Simulation summary

bare RuAl(110), surface Ru atom (bonded to 6 Al and 4 Ru, and to O of the adsorbate; 0.1 Å above the adsorbate-free surface's top heavy atom) beside intact adsorbed CO2, coverage 1.00 per nm² | r2SCAN ΔSCF on r2SCAN+rVV10 geometries (remark: its lab check passed, but had no case like this) | core-level Ru 3d5/2 binding-energy shift (relative to the substrate's own line) 0.20 eV | initial-state part of the Ru 3d5/2 shift (relative to the substrate's own line) 0.34 eV | final-state (screening) part of the Ru 3d5/2 shift (relative to the substrate's own line) -0.14 eV